DFT results

Cs1 Se2 Tl1 (I4/mcm, tetragonal) | PBEsol | elastic Debye temperature 131.2 K
Pb6 S5 (C2/m, monoclinic) | r2SCAN | elastic Debye temperature 175.1 K